Crystal & System & Functional & Remark & Result \\
\hline
GaN (gallium(III) nitride) & Ir$_{\mathrm{i}}$ defect, q = -1 & DFT-r2SCAN & such values missed their lab check & mean initial-state N 1s binding energy shift of 2 atoms at 2.1 Å from the defect centre, relative to the pristine crystal -1.19 eV; N 1s binding energy shift relative to defect-free bulk in the initial-state approximation (single atom 2.5 Å from the defect centre) -0.54 eV; N 1s binding energy shift relative to defect-free bulk in the initial-state approximation (single atom 3.0 Å from the defect centre) -0.56 eV; initial-state N 1s core-level binding-energy shift relative to the perfect crystal (single atom 3.3 Å from the defect center, lower value of the 2 inequivalent sites at that distance) -0.57 eV; initial-state ΔE$_{B}$(N 1s) w.r.t. perfect crystal (one atom at r = 3.3 Å from defect center, higher-valued of 2 site types at this r) -0.18 eV; N 1s binding energy shift relative to defect-free bulk in the initial-state approximation (single atom 3.4 Å from the defect centre) -0.56 eV \\
AlN (aluminum nitride) & N$_{\mathrm{i}}$-Ga$_{\mathrm{Al}}$ pair, q = -3 & DFT-r2SCAN & such values missed their lab check & N 1s binding energy shift relative to defect-free bulk in the initial-state approximation (single atom 1.4 Å from the defect centre) -3.64 eV; mean initial-state N 1s binding energy shift of 2 atoms at 1.7 Å from the defect centre, relative to the pristine crystal -1.96 eV; N 1s binding energy shift relative to defect-free bulk in the initial-state approximation (single atom 2.7 Å from the defect centre) -1.61 eV; N 1s binding energy shift relative to defect-free bulk in the initial-state approximation (single atom 2.9 Å from the defect centre) -3.64 eV; initial-state N 1s core-level binding-energy shift relative to the perfect crystal (single atom 3.0 Å from the defect center, lower value of the 2 inequivalent sites at that distance) -1.12 eV; initial-state ΔE$_{B}$(N 1s) w.r.t. perfect crystal (one atom at r = 3.0 Å from defect center, higher-valued of 2 site types at this r) -1.03 eV \\
hexagonal boron nitride & H$_{\mathrm{i}}$-Si$_{\mathrm{B}}$ pair, 0 charge state, lattice parameters fixed at experimental values & DFT-r2SCAN & such values missed their lab check & mean initial-state N 1s binding energy shift of 3 atoms at 2.0 Å from the defect centre, relative to the pristine crystal -0.39 eV; N 1s binding energy shift relative to defect-free bulk in the initial-state approximation (single atom 2.8 Å from the defect centre) -0.10 eV; mean initial-state N 1s binding energy shift of 3 atoms at 3.1 Å from the defect centre, relative to the pristine crystal 0.18 eV \\